[LDA on r2SCAN+rVV10 geometries] a free-standing (111) film of 6 cation layers cut from monoclinic (P21/c) ZrO2, bare, doped with 1 Sr for Zr and 1 O vacancy per 49 Å² cell, dopants in the middle layers (remark: not checked against measurements): dopant solution energy (rocksalt SrO consumed, monoclinic ZrO₂ formed) = 1.355 eV per Sr, unsigned change in vacuum-level step relative to the undoped film = 0.28 eV
[r2SCAN on r2SCAN+rVV10 geometries] vacuum-separated Hf₀.₅Zr₀.₅O₂ (111) slab containing 6 cation layers and constructed from the monoclinic structure (space group P21/c), Sr-doped on Hf sites, 1 Sr and 1 O vacancy per 49 Å² cell, Hf and Zr alternating by plane, bare, dopants in the outermost cation layer (remark: not checked against measurements): dopant solution energy (rocksalt SrO consumed, monoclinic HfO₂ formed) = -0.742 eV per Sr, doping-induced shift of the dopant-side vacuum level relative to the far-side vacuum level = -0.44 eV